Calculated properties

r2SCAN meta-GGA predicts that Al$_4$Ir$_2$Mn (space group R-3m, No. 166) has a volume of 14.9 Å³/atom.
r2SCAN meta-GGA gives Sr2NdMn3O9 (space group C2/c) a density of 6.23 g/cm³, an energy above competing phases of 7 meV/atom and a states at Fermi level of 0.04 per eV per atom.
r2SCAN meta-GGA gives Co$_8$FeHf$_3$ (space group R3m, No. 160) a volume of 13.1 Å³/atom.
r2SCAN+rVV10 predicts that Nd$_5$SbTe$_4$ (space group I4/m, No. 87) has a shear modulus of 27.8 GPa and a Young's modulus of 73 GPa.
r2SCAN+rVV10 gives an ordered Hg$_{0.2}$Cd$_{0.8}$S(11-20) slab (space group R3m, No. 160) an ionization energy of 6.08 eV.
the RPA on the bulk modulus (on r2SCAN's orbitals) predicts that rocksaline MgMoN$_2$ has a bulk modulus by the RPA of 258 GPa.
r2SCAN+DMFT at 600 K, paramagnetic predicts that Ni$_2$O$_4$Zn (space group I4$_1$/a, No. 88) has a largest instantaneous local moment along one axis by DMFT of 1.31 μB and a paramagnet's largest lasting local moment along one axis by DMFT of 0.97 μB.
r2SCAN meta-GGA predicts that FeNiSb$_4$ (space group P2/m, No. 10) has a volume of 20.8 Å³/atom.
r2SCAN meta-GGA gives Al$_3$As$_2$CuSe$_2$ (space group P-4m2, No. 115) a density of 4.22 g/cm³, an energy above competing phases of 10 meV/atom and a cohesive energy of 3.86 eV/atom.
r2SCAN meta-GGA gives CaGeN$_2$ (space group I-42d, No. 122) a volume of 13.2 Å³/atom.
the RPA on formation and cohesion (on r2SCAN's orbitals) predicts that La$_3$SbTe$_2$ (space group Immm, No. 71) has a formation energy by the RPA of -1.61 eV per atom.
r2SCAN meta-GGA predicts that Mg₂BN₂Cl (space group C2/c) has a density of 2.28 g/cm³, an energy above competing phases of 2 meV/atom and a cohesive energy of 4.80 eV/atom. In experiments on Mg2BN2Cl (orthorhombic), the density is 2.385 g/cm³ (powder, X-ray density).
r2SCAN meta-GGA predicts that In$_2$Ni$_6$Y$_3$ (space group Im-3m, No. 229) has a net magnetic moment of 0.00 μB/atom.
r2SCAN meta-GGA predicts that Ag$_2$CdO$_4$Si (space group I-4, No. 82) has a formation energy of -1.46 eV/atom.
HSE06 hybrid DFT gives CuSbSe (space group Pnma, No. 62) a theoretical least direct gap of 0.54 eV and a theoretical band gap with spin-orbit coupling of 0.20 eV.
r2SCANh predicts that CaN$_2$Si (space group Cmce, No. 64) has a theoretical least direct gap of 3.39 eV, a density of 3.20 g/cm³ and an energy above competing phases of 66 meV/atom. In the lab, CaN2Si (orthorhombic, Pbca) shows an optical gap of 4.16 eV (powder, diffuse reflection spectrum).
r2SCAN meta-GGA gives Ba$_2$HN (space group R-3m, No. 166) a density of 5.01 g/cm³, an energy above competing phases of 13 meV/atom and a cohesive energy of 3.47 eV/atom.
r2SCAN meta-GGA gives Al$_6$FeGa$_2$ (space group P-62m, No. 189) a bulk modulus of 90 GPa.
the RPA on formation and cohesion (on r2SCAN's orbitals) gives CaIn2SnN4 (space group I-42m) a cohesive energy by the RPA of 3.85 eV per atom.
r2SCAN meta-GGA gives the (01-11) surface of Y2O2Se (space group P-3m1) an ionization energy of 4.92 eV.
HSE06 hybrid DFT gives Na$_2$OSb$_2$Sc$_2$ (space group I4/mmm, No. 139) (remark: without spin-orbit coupling) a theoretical band gap of 0.15 eV.
r2SCAN meta-GGA gives C$_4$La$_2$Ru (space group Ibam, No. 72) a formation energy of -0.30 eV/atom.
G₀W₀@r2SCAN gives CaO$_2$V (space group R-3m, No. 166) (start: r²SCAN) a band gap by G0W0 from r2SCAN of 2.87 eV, a least direct gap within one spin by G0W0 from r2SCAN of 2.91 eV, a splitting of the conduction edge between the spins by G0W0 from r2SCAN of 0.00 eV and a splitting of the valence edge between the spins by G0W0 from r2SCAN of 0.00 eV.
r2SCAN meta-GGA predicts that Ir$_{12}$Si$_7$Y$_2$ (space group P-3, No. 147) has a net magnetic moment of 0.00 μB/atom.
derived from VASP (r2SCAN) and from the RPA on formation and cohesion (on r2SCAN's orbitals) gives ordered Sn$_{0.125}$Ge$_{0.875}$ (space group P-43m, No. 215) an excess of the RPA's formation energy over the functional's of -0.001 eV per atom.
r2SCAN+rVV10 predicts that Ga$_2$Ni (space group I4/mmm, No. 139) has a density of 7.48 g/cm³, an energy above competing phases of 32 meV/atom, a cohesive energy of 3.99 eV/atom and a states at Fermi level of 0.36 per eV per atom.
r2SCAN meta-GGA predicts that In3GaO6 (space group Ia-3) has a density of 6.91 g/cm³, an energy above competing phases of 39 meV/atom and a cohesive energy of 4.58 eV/atom.
r2SCAN meta-GGA gives CuGaMg$_2$S$_4$ (space group I-42m, No. 121) a volume of 20.6 Å³/atom.
HSE06 hybrid DFT gives zinc-blende GaP (space group F-43m, No. 216) a theoretical band gap of 2.26 eV. Experiment gives GaP (F-43m) a band gap of 2.26 eV (approximate).
r2SCAN meta-GGA predicts that NbFeB2 (space group Pnma) has a density of 7.22 g/cm³, an energy above competing phases of 11 meV/atom, a cohesive energy of 6.45 eV/atom and a states at Fermi level of 0.21 per eV per atom.
r2SCAN meta-GGA gives an IrOTi$_3$(150) slab (space group Cmcm, No. 63) a surface energy of 2.09 J/m2.
r2SCAN meta-GGA predicts that a PbSb2O6-type O$_6$Sb$_2$Sr(0001) slab has an ionization energy of 4.98 eV.